{"formula": "2H-tungsten disulphide", "sg": "P6₃/mmc", "case": "nanosheet, 4-layer", "xc": "r2SCAN+rVV10", "electron band mass [mₑ]": 0.57}
{"formula": "Zn2AlInN2O2", "sg": "Pc", "xc": "DFT-PBEsol", "electron band mass [mₑ]": 0.16}
{"formula": "RhTeCl", "sg": "C2/m", "case": "nanosheet, 3-layer", "xc": "HSEsol", "electron band mass [mₑ]": 0.65}
{"formula": "Cs₂AgBiI₅Br", "sg": "I4mm", "xc": "DFT-r2SCAN", "electron band mass [mₑ]": 0.23}
{"formula": "Cu3AgAl4O8", "sg": "R-3m", "xc": "r2SCAN+D4", "electron band mass [mₑ]": 0.67}
{"formula": "La3Al3Ga2SnO14", "sg": "P321", "xc": "EV93", "electron band mass [mₑ]": 0.57}
{"formula": "CaPb₂Br₆", "sg": "C2/m", "xc": "MS1", "electron band mass [mₑ]": 0.59}
{"formula": "magnesium diiodide", "sg": "P3m1", "xc": "GAM", "electron band mass [mₑ]": 0.55}
{"formula": "HfZr₃Se₈", "sg": "R3̄m", "case": "nanosheet, 2-layer", "xc": "HSE06+D3", "electron band mass [mₑ]": 0.34}
{"formula": "Zn₃Cd₃B₂P₂O₁₄", "sg": "P1", "xc": "DFT-PBEsol", "electron band mass [mₑ]": 0.42}
{"formula": "Cs₂SrSe₂O₈", "sg": "R3̄m", "xc": "DFT-PBEsol", "electron band mass [mₑ]": 0.50}
{"formula": "Cs4Co2Se3SF2", "sg": "Cm", "xc": "DFT-HSE06", "remark": "doubtful", "electron band mass [mₑ]": 0.95}
{"formula": "Ga₂SeTe₂", "sg": "Cc", "xc": "OFR2", "electron band mass [mₑ]": 0.23}
{"formula": "MgBeSi₂As₃P", "sg": "P1", "xc": "DFT-r2SCAN", "electron band mass [mₑ]": 0.38}
{"formula": "HfZr₂S₃Se₃", "sg": "R3", "xc": "OFR2", "electron band mass [mₑ]": 0.61}
{"formula": "CaMg₅P₄", "sg": "P3̄m1", "xc": "BEEF-vdW", "electron band mass [mₑ]": 0.44}